| Compound | Symmetry | System | Method | Remark | Result |
|---|---|---|---|---|---|
| Ti2MoC3 | Pnma | (001) surface, 13.7 Å film | DFT (LDA) | doubtful: it includes the strain energy of another functional's geometry | surface energy γ 3.74 J/m² |
| V$_{3}$W$_{2}$Mo$_{3}$(0 1 0) slab | #71 | 8.7 Å thick | DFT-r2SCAN | - | surface energy γ 3.06 J/m² |
| Zn$_{8}$S$_{3}$Se$_{2}$Te$_{3}$ | #6 | As on the S site (site 2 of 3), 1 out of 6 | DFT (LDA) | - | computed largest spacing between adjacent energy levels near the Fermi level 0.664 eV; computed occupied-unoccupied gap 0.000 eV |
| Zr$_{5}$CoPb$_{3}$ | #193 | - | DFT-r2SCAN | - | density of states N(E) averaged over approximately E$_{F}$ ± 0.4 eV 0.834 states/eV per atom |
| Y2VO5 | C2/c | N substituting for O (site 2 of 5), 1 in 20 | DFT-r2SCAN | doubtful | computed largest spacing between adjacent energy levels near the Fermi level 2.422 eV |
| NbRh$_{2}$Cu | #123 | Pd on the Cu site, 1 out of 8 | DFT-r2SCAN | - | substitution energy E$_{sub}$ -0.36 eV |
| CoPt$_{5}$Cu$_{4}$(1 1 0) slab | #123 | 7.7 Å thick | DFT-HSE06 | doubtful: it includes the strain energy of another functional's geometry | surface energy γ 1.79 J/m² |
| A15 Mo$_{3}$Sn | - | Ge on the Mo site, 1 out of 24 | DFT-PBEsol | - | substitution energy E$_{sub}$ 1.28 eV |